DFT results

BiSc6O12 (No. 148), (10-11)-oriented surface, 11.9 Å slab / r2SCAN+D3(BJ)-ATM / surface energy 1.6 J/m²
Ti5Se4 (No. 87), (110)-oriented surface, 6.8 Å slab / r2SCAN+SOC (remark: doubtful: it includes the strain energy of another functional's geometry) / surface energy 0.6 J/m²
Au4BaAs2 (No. 12), (100)-oriented surface, 8.0 Å slab / PET-OMat-S (machine-learned potential) / surface energy 0.2 J/m²
Cu2CaGe (No. 194), (10-10)-oriented surface, 3.6 Å slab / HSE (remark: doubtful: it includes the strain energy of another functional's geometry) / surface energy 1.2 J/m²
Mg4Bi2N (I4/mmm), (100) surface, 4.3 Å film / PET-OMat-S (machine-learned potential) / surface energy 0.5 J/m²
IrMnMoSi (No. 216), (110)-oriented surface, 4.2 Å slab / TM (remark: doubtful: it includes the strain energy of another functional's geometry) / surface energy 2.7 J/m²
BaZn2Sb2 (P-3m1), (11-20) surface, 9.1 Å film / optB88-vdW (remark: doubtful: it includes the strain energy of another functional's geometry) / surface energy 0.6 J/m²
Pt2Ni5 (I4/mmm), (001) surface, 12.0 Å film / MEAM (force field) / surface energy 2.1 J/m²
AuPd5 (No. 12), (010)-oriented surface, 8.3 Å slab / optB88-vdW (remark: doubtful: it includes the strain energy of another functional's geometry) / surface energy 1.8 J/m²
V (No. 223), (001)-oriented surface, 11.2 Å slab / WC (remark: doubtful: it includes the strain energy of another functional's geometry) / surface energy 2.8 J/m² [measured: V (bcc, Im-3m): mean surface energy 2.5 J/m²]
Al2Cu4Ni (No. 160), (11-20)-oriented surface, 6.6 Å slab / HSE (remark: doubtful: it includes the strain energy of another functional's geometry) / surface energy 1.4 J/m²
ZrPd2Si2 (Cmc21), (010) surface, 16.8 Å film / GGA-PBEsol / surface energy 2.1 J/m²
LaMgNO (No. 29), (100)-oriented surface, 5.7 Å slab / AM05 (remark: doubtful: it includes the strain energy of another functional's geometry) / surface energy 0.7 J/m²
VTi2O6 (No. 58), (100)-oriented surface, 9.3 Å slab / optB88-vdW (remark: doubtful: it includes the strain energy of another functional's geometry) / surface energy 1.2 J/m²
Sn7In2 (No. 162), (10-10)-oriented surface, 14.8 Å slab / DFT-LDA (remark: doubtful: it includes the strain energy of another functional's geometry) / surface energy 0.6 J/m²
IrCu3 (P63/mmc), (10-10) surface, 13.4 Å film / optB86b-vdW (remark: doubtful: it includes the strain energy of another functional's geometry) / surface energy 2.2 J/m²
AlGa3Co4 (No. 123), (110)-oriented surface, 6.0 Å slab / SevenNet-0 (machine-learned potential) / surface energy 1.6 J/m²
Mg4La2AuAg (Amm2), (110) surface, 4.0 Å film / WC (remark: doubtful: it includes the strain energy of another functional's geometry) / surface energy 1.1 J/m²
α-Cu2BaSe2, (001)-oriented surface, 16.0 Å slab / HSE12s (remark: doubtful: it includes the strain energy of another functional's geometry) / surface energy 0.7 J/m²
InAg2 (No. 62), (100)-oriented surface, 11.9 Å slab / HISS (remark: doubtful: it includes the strain energy of another functional's geometry) / surface energy 0.9 J/m²
Hf4C2SbAs (P-6m2), (11-20) surface, 5.1 Å film / r2SCAN+D3(BJ)-ATM (remark: doubtful: it includes the strain energy of another functional's geometry) / surface energy 2.2 J/m²
Bi4Sc2Ba3 (No. 12), (010)-oriented surface, 9.9 Å slab / r²SCAN / surface energy 0.7 J/m²
CaAg2GaS4 (I-42m), (100) surface, 6.8 Å film / GGA-PBEsol / surface energy 0.4 J/m²
La3IrNi2Zn3 (P-62m), (10-10) surface, 6.2 Å film / r²SCAN / surface energy 1.1 J/m²